At the r2SCAN level, monoclinic strontium gallium ruthenium oxide (Sr₆Ga₂RuO₁₂) in No. 12 shows an average spin moment m_s per Ru site including the moments it induces of 2 μB. According to r2SCAN+U, orthorhombic scandium vanadium oxide (ScVO₃) in No. 62 has an average spin moment m_s per V site including the moments it induces of 2 μB. At the r2SCAN+U+rVV10 level, rhombohedral sodium lithium cobalt bromide (Na₃Li₃CoBr₈) in No. 166 shows an average spin moment m_s per Co site including the moments it induces of 3 μB. According to r2SCAN, monoclinic strontium nickel ruthenium oxide (SrNiRu₂O₈) in No. 12 has an average spin moment m_s per Ni site including the moments it induces of 1.56 μB and an average spin moment m_s per Ru site including the moments it induces of 1.76 μB.